First-principles data

K4BrCl3 (Im-3m) | PBE | isotropic aggregate V$_P$ 3.593 km/s | shear sound speed (polycrystalline) 1.958 km/s | Debye temperature derived from elastic moduli 210.3 K
hexagonal GdH$_3$O$_3$ | PBE | lattice parameter a 6.415 Å | lattice parameter c 3.621 Å | mass density 5.359 g/cm3 | average nearest-neighbour interatomic distance 1.187 Å | minimum distance between any two atoms 0.974 Å [experiment: a = 6.3, c = 3.61 Å (hexagonal), density = 5.56 g/cm³]